ωB97M-V/SMD//B3LYP-D4 predicts that the Si-N cleavage reaction in silicon nitride wet etching by aqueous H₂PO₄⁻ (model cluster Si(NH₂)F₂-N(SiH₃)₂) (1 M etchant, 3 more waters treated explicitly, associative channel) (remark: this method missed its lab check) has a ΔG of the reactant complex vs. separated reactants (25 °C) of 21.8 kJ/mol, a Gibbs energy change from the separated reactants to the first intermediate (adduct) at 25 °C of -2.8 kJ/mol, a G(TS2, 2 H transfers) − G(separated reactants) at 25 °C of 9.2 kJ/mol, a Gibbs energy ΔG of the 2nd intermediate (addition complex) relative to the infinitely separated reactants at 25 °C of -28.3 kJ/mol, a Gibbs energy ΔG of transition state 3 (silicon–oxygen bond formation) at 25 °C with respect to the reactants at infinite separation of -9.7 kJ/mol and a Gibbs free energy of the third intermediate (adduct) relative to the separated reactants at 25 °C of -30.8 kJ/mol.
LC-ωPBE-D3(BJ)/SMD//B3LYP-D4 gives the aqueous-phase reaction of HF₂⁻ with Si(SiH₃)F₂-SiH₃ (Si cluster model) that breaks the Si-Si bond (1 M etchant, 4 more waters treated explicitly, associative channel) (remark: this method missed its lab check) a ΔG of the reactant complex vs. separated reactants (25 °C) of 20.4 kJ/mol, a Gibbs energy change from the separated reactants to the first intermediate (adduct) at 25 °C of 2.3 kJ/mol, a ΔG‡ of TS2 (Si–F bond making with H transfer, 25 °C) measured from the separated reactants of 35.8 kJ/mol, a Gibbs energy ΔG of the 2nd intermediate (addition complex) relative to the infinitely separated reactants at 25 °C of 26.2 kJ/mol, a relative free energy of TS3 with respect to the isolated reactants (Si-Si bond scission, at 25 °C) of 72.0 kJ/mol and a ΔG(isolated reactants → IM3) at 25 °C (bond broken and new group on the center in IM3) of 44.0 kJ/mol.
ωB97M-V/SMD//B3LYP-D4 gives wet-chemical scission of the organosilicate low-k model compound Si(OH)₂F–CH₃ at its Si–C bond by F⁻ plus NH₄⁺ in aqueous medium (associative reaction path, 1 M etchant as a preformed complex, 3 added explicit waters) (remark: this method missed its lab check) a ΔG of the reactant complex vs. separated reactants (25 °C) of 11.3 kJ/mol, a relative Gibbs energy of TS1 (Si-F formation, 25 °C, separated reactants taken as zero) of 33.1 kJ/mol, a G_rel of the intermediate (adduct, 25 °C, separated reactants as reference) of 18.7 kJ/mol, a ΔG‡(TS2) with respect to the separated reactants for Si–C scission with H transfer at 25 °C of 169.0 kJ/mol and a Gibbs energy ΔG of the post-reactive complex relative to the reactants at infinite separation (25 °C) of -87.0 kJ/mol.
r2SCAN-D4/SMD//B3LYP-D4 gives the aqueous cleavage of the Ge-O bond of Ge(OH)3-OSiH3 (a cluster model of SiGe's oxide) by F⁻ (1 further explicit water, etchant at 1 mol/L, associative path) (remark: this method missed its lab check; with so few waters the separated reactants lie too high, so the etchant seems too reactive) a ΔG of the reactant complex vs. separated reactants (25 °C) of -21.3 kJ/mol, a relative Gibbs energy of TS1 (Ge-F formation, 25 °C, separated reactants taken as zero) of -13.8 kJ/mol, a G_rel of the intermediate (adduct, 25 °C, separated reactants as reference) of -44.6 kJ/mol, a G(TS2) − G(separated reactants) for the Ge–O bond-breaking step at 25 °C of 8.4 kJ/mol and a Gibbs energy ΔG of the post-reactive complex relative to the reactants at infinite separation (25 °C) of -33.0 kJ/mol.